r2SCAN-D4//ωB97X-D3(BJ) gives the dissociative attachment process e + Si₂F₆ → SiF₃ + SiF₃⁻ in the gas phase (parent molecule: hexafluorodisilane) (remark: not checked against measurements) a 0 K thermochemical threshold energy of 1.24 eV.
PBE0-D3(BJ)//ωB97X-D3(BJ) predicts that the gas-phase ion-pair formation e⁻ + Zn(tBu)2 → Zn(tBu)⁻ + tBu⁺ + e⁻ (remark: not checked against measurements) has a 0 K thermochemical threshold energy of 8.12 eV.
CCSD(T)//ωB97X-D3(BJ) gives the dissociative attachment process e + GeH₃I → H + GeH₂I⁻ in the gas phase (remark: not checked against measurements) a 0 K thermochemical threshold energy of 0.94 eV.
PBE0-D3(BJ)//ωB97X-D3(BJ) predicts that the gas-phase dissociative ionization e⁻ + SiCpMe3 → SiCpMe2⁺ + CH3 + 2 e⁻ (remark: not checked against measurements) has a 0 K thermochemical threshold energy of 9.23 eV.
PBE0-D3(BJ)//ωB97X-D3(BJ) gives TaCl₄⁺ formation from gas-phase TaCl₄Br (e⁻ + TaCl₄Br → TaCl₄⁺ + Br + 2e⁻) (remark: not checked against measurements) a 0 K thermochemical threshold energy of 10.11 eV.
CCSD(T)//ωB97X-D3(BJ) predicts that dissociative ionization of gaseous SiCl(SH) by electron impact to give SiCl + SH⁺ + 2 e⁻ (remark: not checked against measurements) has a 0 K thermochemical threshold energy of 13.96 eV.
B2GP-PLYP-D3(BJ)//ωB97X-D3(BJ) gives the dipolar dissociation (DD) channel e + C₂HCl₃ → Cl⁻ + [CCl₂CH]⁺ + e (gas phase, rearranged cation) (parent molecule: trichloroethylene) (remark: not checked against measurements) a 0 K thermochemical threshold energy of 8.87 eV.
r2SCAN-D4//ωB97X-D3(BJ) predicts that the gas-phase ion-pair formation e⁻ + GaMe(NMe2)2 → Ga(NMe2)2⁺ + CH3⁻ + e⁻ (remark: not checked against measurements) has a 0 K thermochemical threshold energy of 9.44 eV.